Computed values

r2SCAN with HSE06 band edges predicts that interstitial Li in beta-MoSi2 (P6222) (remark: a lower state may be missing; this method missed its lab check) has a highest stable charge of 1 e and a lowest stable charge of 0.00 e.

r2SCAN+rVV10 predicts that anatase TiO2 with 2 Al for Ti and 2 interstitial H in 8 formula units (lowest arrangement found, stress-free, space group P21, the ideal anatase cell's axes a ≤ b) (remark: this method missed its lab check) has a soft-mode frequency along a of 267 cm-1, a soft-mode frequency along b of 267 cm-1, a soft-mode frequency along c of 322 cm-1, a soft-mode share of the ionic permittivity along a of 0.15, a soft-mode share of the ionic permittivity along b of 0.15 and a soft-mode share of the ionic permittivity along c of 0.32.

HSE06 on r2SCAN geometries gives an O atom (bonded to 2 Ga and 1 Zn; 3.48 Å from the defect) at interstitial H (charge +1; as a hydroxyl; nearest metals Zn at 2.5 Å, In at 2.6 Å, Ga at 2.6 Å, Zn at 2.6 Å and Zn at 2.8 Å) in InGaZnO₄ in a low-density amorphous state at 4.75 g/cm³ (remark: such values missed their lab check; a learned potential made the glass; includes a lasting rearrangement of the glass; the sign means little, as η is near 1) a quadrupole coupling C_Q of ¹⁷O of -4.25 MHz.

r2SCAN+rVV10//rev-vdW-DF2 gives an adlayer of NiCp on Ni/Si-terminated NiSi(111) (in-plane cell area 1.54 nm²) (remark: not checked against measurements; a forced packing, past saturation) a mean formation energy per adsorbate (5.2 per nm², against Ni(s), CH4(g) and H2(g)) of 6.18 eV.

r2SCAN on r2SCAN+rVV10 geometries predicts that a free-standing (011) slab of monoclinic (P21/c) HfO₂ with 8 cation layers (unpassivated) (remark: not checked against measurements) has a surface energy (mean of both faces) of 1.75 J/m², an energy relative to the bulk monoclinic (P21/c) phase of 509.5 meV per cation and a magnitude of the difference between its faces' vacuum levels of 0.00 eV.

HSE06 on r2SCAN geometries predicts that an O atom (bonded to 1 In and 2 Ga at 1.84 to 2.15 Å) in amorphous In-Ga-O with In:Ga = 1:5 (defect-free, melt-quenched sample 2) (remark: such values missed their lab check; a learned potential made the glass) has a quadrupole coupling C_Q of ¹⁷O of 4.79 MHz.

r2SCAN + T-matrix and Boltzmann transport gives a substitutional sodium impurity (Na_{C}) in diamond (carbon) (q = +1, 2 unpaired spins, without phonon-carrier scattering) (remark: this method missed its lab check on dopants that give free carriers; leaves out scattering by the defect's spin or reorientation; rough, as it's largely extrapolated to long waves; rough, as its spin state depends on the k-points) a lattice thermal conductivity at 300 K (1e21 defects/cm³) of 158 W/(m K).

rev-vdW-DF2 gives the band of the skeletal bend at CH bonded to two C and Hf (mixed with the skeletal bend at Hf bonded to five C and three N; bend of CH bonded to two C and Hf; the higher in wavenumber of 2 such; 2 modes per cell) at the reacting site after the step N-H* + HfCp(NMe2)3 → N-Hf(C5H5)(NMe2)2* + HNMe2 on β-Si₃N₄(0001) (NH₂: 6.0 nm⁻², NH: 6.0 nm⁻²) (in-plane cell area of 1.5 nm²) (remark: not checked against measurements; the product may have lower forms) an infrared intensity (per cell, field normal to the surface) of 0.0 km/mol.